Computed values

HSE06 gives Al at the Y position (site 2 of 2) in YGd₃O₆ (R3̄, no. 148) (1/4 substitution) a calculated largest gap near E_F of 5.442 eV, a calculated ε(lowest unoccupied) − ε(highest occupied) of 5.442 eV, a net magnetic moment of the simulation cell (spin only) of 84 Bohr magnetons and a largest atomic spin magnetic moment of 6.926 Bohr magnetons.
RS-DDH gives As substituting for O (5-fold site) in Ba2LaNbO6 (C2/m) (1 in 24) (remark: doubtful) a calculated largest gap near E_F of 1.894 eV.
vdW-DF3-opt1 predicts that Cd substituting for Zn in stannite CuZn2InS4 (I-42m) (10% Cd) has a calculated largest gap near E_F of 0.621 eV and a calculated ε(lowest unoccupied) − ε(highest occupied) of 0.621 eV.
DSH predicts that CaC4O4 (I41/amd) has a calculated largest gap near E_F of 7.920 eV and a calculated ε(lowest unoccupied) − ε(highest occupied) of 7.920 eV.